{"compound": "rhombohedral Ba3 O9 Sc4", "space_group": "R-3, rhombohedral", "method": "DFT-HSE06", "theoretical band gap [eV]": 5.1}
{"compound": "tetragonal O32 Sc1 V8 Y7", "space_group": "I-4, tetragonal", "method": "r2SCANh", "theoretical band gap [eV]": 4.0}